First-principles data

- NbVO4 (I41/a): r²SCAN largest spin moment on one atom 1.593 μB
- Sr5Sn3 (Fmmm), neutral Sr vacancy (5-fold site), 32-atom cell: BEEF-vdW largest spin moment on one atom 0.128 μB